Simulation summary

* monoclinic Zr$_2$CoGa (P2$_1$/m, #11): PBEsol Debye temperature from elastic constants 317.6 K
* orthorhombic CaAgGe$_2$ (Pnma, #62): PBEsol Debye temperature from elastic constants 259.4 K